[HSE06 ΔSCF on r2SCAN+rVV10 geometries] amorphous HfO2 surface with F at an areal density of 6.7 atoms/nm², surface Hf atom (bonded to 4 O and 2 F, and to F of the adsorbate; 3.2 Å below the adsorbate-free surface's top heavy atom) beside intact adsorbed SiF4, surface coverage 0.84 nm⁻² (remark: its lab check passed, but had no case like this; one small patch, and a learned potential made the glass; the surface is metastable, as it has a lower form; a bond of the surface opens; less sure for a transition metal in a compound): Hf 4f7/2 BE shift from the substrate signal = 1.05 eV